| crystal | case | method | remark | Mo 3d5/2 core-level binding energy relative to E_F (calibrated against one experimental peak) [eV] | molybdenum 3d5/2 core-electron binding energy shift (ΔCEBE) from the same level in the substrate [eV] | ΔBE_initial(Mo 3d5/2) vs. substrate peak [eV] | core-hole screening contribution to the Mo 3d5/2 BE shift relative to the substrate signal [eV] |
|---|---|---|---|---|---|---|---|
| uncovered (110) face of molybdenum | surface Mo atom (bonded to 10 Mo, and to C of the adsorbate; level with the adsorbate-free surface's top heavy atom) beside intact adsorbed Ru(EtCp)2, adsorbate coverage of 0.89 per nm² | r2SCAN ΔSCF on r2SCAN+rVV10 geometries | its lab check passed, but had no case like this; partly dissociated, with a bond stretched by over 18% | 227.70 | -0.19 | -0.10 | -0.09 |